rev-vdW-DF2 run on BaSrPt (space group P3m1) (remark: doubtful) finished: mean Fermi velocity ⟨v_F⟩ = 3.856 10⁵ m/s
DFT-r2SCAN run on Pd3ZnIn2 (space group P4/mmm), Ni substituting for Pd (next to 4 In, 6 Pd and 4 Zn), 1 in 12 finished: energy of substitution = 0.97 eV
DFT-HSE06 run on MgAu4Zn2Al (space group R-3m) (remark: doubtful: it includes the strain energy of another functional's geometry) finished: formation enthalpy = -0.37 eV/atom
DFT-PBEsol run on Cs4HgP2 (space group R-3m) finished: bulk modulus B_0 = 14 GPa
r2SCAN+SOC run on SrNiAl2 (space group R-3m), lead substituting for aluminum, site fraction 1/16 finished: D(E) averaged from about 0.4 eV below to about 0.4 eV above E_F = 0.579 states/eV per atom
r2SCAN+SOC run on Zr3W3N4 (space group C2), (100) surface, 7.8 Å film finished: D(E) averaged from about 0.2 eV below to about 0.2 eV above E_F = 0.407 states/eV per atom
DFT-PBEsol run on Fe3Sn (space group Fm-3m), zinc substituting for iron (next to 4 Fe and 4 Sn), 8.33% Zn doping finished: unit-cell edge length a = 5.969 Å, mean dopant–neighbour distance over the 8 closest atoms = 2.627 Å, per-atom volume change ΔV/V_0 = 2.082 %
vdW-DF3-opt1 run on Sc2ZrO (space group P63/mmc), (10-10) slab, 8.2 Å thin film (remark: doubtful: it includes the strain energy of another functional's geometry) finished: surface energy γ = 1.80 J/m^2
SevenNet-l3i5 (machine-learned potential) run on InGa2AlO6 (space group R-3) (remark: without LO-TO splitting) finished: ω_max(Γ) = 669 cm^-1
HSE12s run on RbLiTeCl6 (space group P312) finished: calculated direct gap E_g,dir = 3.902 eV
DFT-HSE06 run on Sr2Mg6Zn3 (space group P-62m), (10-10) slab, 7.4 Å thin film (remark: doubtful: it includes the strain energy of another functional's geometry) finished: surface energy γ = 0.68 J/m^2
DFT-r2SCAN run on ScNiNO (space group Pmmm), neutral vacant nitrogen site, relative to the pure elements, supercell of 32 atoms finished: energy of formation = 2.93 eV